Computed values

- SbAs (antimony arsenide) (space group P6$_{3}$mc): HSE06+D3 formation enthalpy 0.20 eV atom⁻¹
- BaCrH$_{4}$ (space group P4/mmm): r2SCAN meta-GGA ρ 4.42 g/cm3, decomposition energy ΔE$_{d}$ (compound minus competing phases) 116 meV/atom, cohesive energy E$_{c}$ 2.78 eV atom⁻¹, electronic DOS g(E$_{F}$) 0.23 per eV per atom
- Nb$_{6}$RuPd (space group Pm-3): DFT-LDA net magnetization 0.00 Bohr magnetons per atom
- Cs$_{2}$Sn$_{2}$O$_{3}$ (space group R-3m): a calculation of effective masses (r2SCAN on LDA's structure, without spin-orbit coupling) electron effective mass in the lightest direction 0.37 m₀, electron effective mass in the heaviest direction 0.59 m₀, DOS effective mass of electrons m$_{de}$ 0.68 m₀, energy separation to the next conduction band at the CBM 0.00 eV, minimum interband spacing to the next-higher band over near-edge electron states 0.00 eV, average effective mass of holes 0.25 m₀
- ScMoB$_{2}$ (space group Pnma): PBEsol, at 300 K with vibrations vibrationally corrected PBEsol equilibrium volume at 300 K 11.85 Å³/atom
- PdAgH (space group R3m): r2SCAN meta-GGA ρ 9.78 g/cm3, decomposition energy ΔE$_{d}$ (compound minus competing phases) -6 meV/atom, electronic DOS g(E$_{F}$) 0.18 per eV per atom
- Ca$_{5}$Ge$_{5}$H$_{2}$Br$_{14}$ (space group P3m1): vdW-DF-cx net magnetization 0.00 Bohr magnetons per atom
- Sc4GeSi3 (space group Pmm2), wavelength: 633, thickness: 10: DFT (PBEsol) lowest of the three principal plasma energies 2.20 eV, reflectance at 633 nm 43 %, LSPR quality factor −ε′/ε″ (λ = 633 nm) 0.00, lightness index L* 73, a* value -3, b* -2
- ordered CoSb$_{0.5}$As$_{0.5}$ (space group P-6m2): r2SCAN, from the Fermi surface average Drude plasma frequency 5.42 eV
- TiNb$_{2}$C (space group I4/mmm): DFT (PBE) ρ 6.83 g/cm3, decomposition energy ΔE$_{d}$ (compound minus competing phases) 215 meV/atom, cohesive energy E$_{c}$ 7.01 eV atom⁻¹, electronic DOS g(E$_{F}$) 1.09 per eV per atom
- BaPbBiSb (space group Pmmm): r2SCAN+rVV10, from the optical spectrum free-carrier plasma frequency ω$_{p}$ 5.87 eV
- NbFe$_{2}$ (space group Fd-3m): r2SCAN meta-GGA calculated energy gap 0.00 eV